formula, symmetry, system, functional, remark, result, observed
CuV3N2, "P-6m2, #187", -, DFT (r2SCAN), -, density 6.57 g/cm³; energy above competing phases 245 meV/atom; cohesive energy 5.33 eV/atom; states at Fermi level 0.78 per eV per atom, -
(210) molybdenum monoboride surface, "Pnma, #62", -, DFT (r2SCAN), -, work function 4.79 eV, -
ordered Ga0.5Al1.5Te3, "P1, #1", -, r2SCAN+rVV10, -, net moment 0.00 μB/atom, -
CsKIn2F6, "Pc, #7", "gap: HSE06, wavelength: 589, thickness: 500", r2SCAN+rVV10 with independent particles and HSE06's gap, -, spread of the onset of absorption between polarisations 0.05 eV; absorption coefficient at 589 nm 0.00 per μm; limiting solar efficiency of a film 500 nm thick 0.0 %; electronic permittivity by independent particles 2.63; Abbe number 25.8, -
MgTiTeO6, P321, -, DFT (r2SCAN), -, energy of formation -2.33 eV/atom, -
ordered In0.5Ga0.5As, "P-42c, #112", -, hybrid DFT (HSE06), -, calculated least direct gap 0.69 eV; calculated band gap with spin-orbit coupling 0.59 eV, "In0.5Ga0.5As (alloy): band gap = 0.8 eV (polycrystal, 100 K, direct, n = 5e16 to 2.5e18 cm-3, photoconductivity); In0.5Ga0.5As (alloy, F-43m): band gap = 0.72 eV (polycrystal, 300 K, direct, n = 5e16 to 2.5e18 cm-3, photoconductivity)"
PrPaO4, "R-3m, #166", -, DFT (r2SCAN), 4f moments left out, net moment 0.00 μB/atom, -
MgCdBe2S4, "P222_1, #17", -, hybrid DFT (HSE06), -, calculated least direct gap 4.05 eV, -